Calculated properties

At the r2SCAN+rVV10 level, 4L GaS (AbbA/CaaC/AbbA/BaaB) (sites lettered from the bottom, anions in capitals) (remark: not checked against measurements) shows a layer-projected weight of the conduction band minimum (CBM) on layer 1 from the bottom of 5 %, a layer-projected weight of the conduction band minimum (CBM) on layer 2 from the bottom of 30 %, a layer-projected weight of the conduction band minimum (CBM) on layer 3 from the bottom of 45 % and a layer-projected weight of the conduction band minimum (CBM) on layer 4 from the bottom of 21 %.